Calculated properties

* AuCs3S [P6_3/mmc]: PET-OMAD-S (machine-learned potential) formation enthalpy -0.55 eV atom⁻¹
* CdO2Zn [Pmmm]: rev-vdW-DF2 formation enthalpy -1.04 eV atom⁻¹